Simulation summary

| formula | symmetry | functional | remark | ΔH_mix relative to PbSnSSe (P2/m) and ZnSnSSe (P2/m) [meV/atom] |
|---|---|---|---|---|
| PbS2Se2Sn2Zn | P2/m | DFT (LDA) | doubtful: the cell and its end members may not have kept one structure | 57.57 |